Calculated properties

crystal & case & method & remark & shortest Ir-Ir bond distance [Å] & maximum Ir–Ir bond length [Å] & r(Ir_surf–P_ads) [Å] \\
\hline
bare Ir(111) & surface Ir atom (bonded to 9 Ir, and to P of the adsorbate; 0.1 Å above the adsorbate-free surface's top heavy atom) beside reacted PH3 (split into PH2 (on Ir) and H (on Ir)), coverage 0.98 per nm² & r²SCAN+rVV10 & other products may be lower & 2.67 & 2.78 & 2.25 \\